{"compound": "RhZnLa2Se6", "space_group": "P21/c, No. 14", "method": "r2SCAN+rVV10", "formation energy [eV per atom]": -1.4}
{"compound": "Th2HfO6", "space_group": "Pbcn", "method": "r2SCAN", "formation energy [eV per atom]": -4.0}
{"compound": "CdHg4Te5", "space_group": "P3m1, No. 156", "method": "r2SCAN+rVV10", "formation energy [eV per atom]": -0.2}
{"compound": "AgGaSnO2", "space_group": "P1", "method": "r2SCAN+rVV10", "formation energy [eV per atom]": -1.3}
{"compound": "NiBTe3", "space_group": "C2/m, No. 12", "method": "r2SCAN+rVV10", "formation energy [eV per atom]": -0.1}
{"compound": "Ni2Sb2Te5", "space_group": "P3", "method": "r2SCAN+rVV10", "formation energy [eV per atom]": -0.2}
{"compound": "ScGeBO5", "space_group": "C2/c, No. 15", "method": "r2SCAN", "formation energy [eV per atom]": -2.7}
{"compound": "stishovite (SiO2)", "space_group": "P42/mnm", "method": "r2SCAN", "formation energy [eV per atom]": -2.9, "measured": "formation enthalpy -874.4 kJ/mol (stishovite, 298 K)"}
{"compound": "WMn2O7", "space_group": "P-1, No. 2", "method": "r2SCAN+U+rVV10", "formation energy [eV per atom]": -1.9}
{"compound": "NbPSe", "space_group": "Immm, No. 71", "method": "r2SCAN+rVV10", "formation energy [eV per atom]": -0.9}
{"compound": "SnP2S7", "space_group": "C2, No. 5", "method": "r2SCAN+rVV10", "formation energy [eV per atom]": -0.3}
{"compound": "ZnTc2Si3", "space_group": "P4mm, No. 99", "method": "r2SCAN", "formation energy [eV per atom]": -0.5}
{"compound": "ZnAg3O2", "space_group": "Pc, No. 7", "method": "r2SCAN", "formation energy [eV per atom]": -0.6}
{"compound": "SiTeS", "space_group": "Cc", "method": "r2SCAN+rVV10", "formation energy [eV per atom]": -0.4}
{"compound": "SiTeSe", "space_group": "P21/c, No. 14", "method": "r2SCAN+rVV10", "formation energy [eV per atom]": -0.3}
{"compound": "RuRe2P3", "space_group": "Pnma, No. 62", "method": "r2SCAN+rVV10", "formation energy [eV per atom]": -0.4}